- PtSnPd2Te4 (Pm), 1:1 superlattice: DFT-PBEsol mean interatomic distance between platinum and its 6 nearest neighbouring atoms 2.696 Å, mean interatomic distance between tin and its 6 nearest neighbouring atoms 2.836 Å